W impurity at the Sigma 11 (113) symmetric tilt boundary about [11̄0] in fcc Ir (ground-state solute position, one solute per 0.86 nm² of boundary) was studied in r2SCAN meta-GGA, where its nearest Ir neighbor distance of the W solute equals 2.64 Å, its Bader charge on the W solute atom equals 1.37 e and its V_Vor(W solute) equals 14.0 Å^3.